[r2SCAN+D3(BJ)] Mg2Al2S3Te2 (P-3m1), -2.4% biaxial strain in the (0001) plane (remark: without LO-TO splitting): highest-frequency Γ mode without LO–TO splitting = 585 cm⁻¹
[SevenNet-l3i5 (machine-learned potential)] Al₅Ga₂P₄Sb₃ (R3m), under biaxial strain of +4.5% in the (11-20) plane, other dimensions fixed (remark: without LO-TO splitting): highest-frequency Γ mode without LO–TO splitting = 360 cm⁻¹
[PBEsol] Zn₄SSeTe₂ (Amm2) (remark: without LO-TO splitting): highest-frequency Γ mode without LO–TO splitting = 268 cm⁻¹
[r2SCAN] Ge₂Si₃C₂ (R3m) (remark: without LO-TO splitting): highest-frequency Γ mode without LO–TO splitting = 775 cm⁻¹
[PET-OMat-S (machine-learned potential)] CdMn₃N (Pm-3m) (remark: not the ground state; without LO-TO splitting): highest-frequency Γ mode without LO–TO splitting = 506 cm⁻¹
[MACE-MPA-0 (machine-learned potential)] γ′-AlNi₃ (remark: without LO-TO splitting): highest-frequency Γ mode without LO–TO splitting = 302 cm⁻¹
[r2SCAN+D4] Ba₂NF (R-3m) (remark: without LO-TO splitting): highest-frequency Γ mode without LO–TO splitting = 393 cm⁻¹
[GFN1-xTB (tight binding)] Mo₃WSSe₇ (P3m1), at 3 GPa (remark: without LO-TO splitting): highest-frequency Γ mode without LO–TO splitting = 370 cm⁻¹
[GFN1-xTB (tight binding)] In3Al2As5 (R3m) (remark: without LO-TO splitting): highest-frequency Γ mode without LO–TO splitting = 328 cm⁻¹
[HSE06] BaB2ZrS3O3 (P1) (remark: without LO-TO splitting): highest-frequency Γ mode without LO–TO splitting = 1261 cm⁻¹
[PBEsol] ZnPbBaO₂Br₂ (Cm) (remark: without LO-TO splitting): highest-frequency Γ mode without LO–TO splitting = 626 cm⁻¹
[PBEsol] LiInTe2 (P-3m1), +1.5% uniaxial strain along [11-20], other dimensions held (remark: without LO-TO splitting): highest-frequency Γ mode without LO–TO splitting = 246 cm⁻¹